First-principles data

MACE-MPA-0 (machine-learned potential) run on Ti2ZrMoSe7Te in Pm (remark: doubtful: it includes the strain energy of another functional's geometry) finished: energy of mixing from Ti2Zr2Se7Te and Ti2Mo2Se7Te in the Pm structure = 29.92 meV/atom